DFT results

Within DFT-LDA, the v_Li^{×} defect in tetragonal LiCd2GaS4 in I-42m, tetragonal (32-atom supercell) (remark: doubtful: the moment doesn't fit the electron count, so bands are partly filled on this k-mesh) is found to have a net spin moment of the cell of 0.860 μB and a largest spin moment on one atom of 0.089 μB.
Within r²SCAN, the Al_Ge defect in tetragonal germanium disulfide (GeS2) in I-42d, tetragonal (dopant: Al, 10%) is found to have a net spin moment of the cell of 0.948 μB and a largest spin moment on one atom of 0.074 μB.
Br substituting for S (site 3 of 3) in InGa7Se5S3 in P1 (1 in 6) was studied in r²SCAN+D3(BJ), where its net spin moment of the cell equals 1.001 μB and its largest spin moment on one atom equals 0.132 μB.
The Ga_V defect in orthorhombic nickel orthovanadate (Ni3V2O8) in Cmce, orthorhombic (1 in every 4 substituted) was studied in vdW-DF-cx, where its net spin moment of the cell equals 10 μB and its largest spin moment on one atom equals 1.456 μB.
The v_In^{×} defect in cubic Ba2OsInO6 in Fm-3m, cubic (40-atom supercell) was studied in r²SCAN (remark: not the ground state), where its net spin moment of the cell equals 9 μB and its largest spin moment on one atom equals 1.608 μB.
Within r²SCAN+rVV10, a neutral Sr vacancy in NaSr4B3N6 in Im-3m (28-atom cell) is found to have a net spin moment of the cell of 1.955 μB and a largest spin moment on one atom of 0.149 μB.
Within N12, the Te_Cl defect in trigonal Rb2KRhCl6 in P-3m1, trigonal (1 in every 18 substituted) is found to have a net spin moment of the cell of 1 μB and a largest spin moment on one atom of 0.366 μB.
The N_Se defect (next to 2 Pd and 1 Sn) in monoclinic PdSnSe4 in C2/m, monoclinic (1 in every 24 substituted) was studied in rVV10, where its net spin moment of the cell equals 0.926 μB and its largest spin moment on one atom equals 0.565 μB.
The As_Mg^{×} defect (site 1 of 3) in orthorhombic CsMg3CdAs3 in Pmm2, orthorhombic (32-atom supercell) was studied in MS-B86bl, where its net spin moment of the cell equals 0.999 μB and its largest spin moment on one atom equals 0.204 μB.
The Co_Cu defect in chalcopyrite copper indium telluride (1 in every 8 substituted) was studied in DD-RSH-CAM (remark: doubtful), where its net spin moment of the cell equals 4 μB.
Mn substituting for Cr in NaCaCrH6 in F-43m (1 in 4) was studied in optB86b-vdW, where its net spin moment of the cell equals 11 μB and its largest spin moment on one atom equals 2.745 μB.
The Ge_As defect (site 1 of 2) in tetragonal Ba8AgAs5 in I-4, tetragonal (dopant: Ge, 20%) was studied in WC, where its net spin moment of the cell equals 1 μB.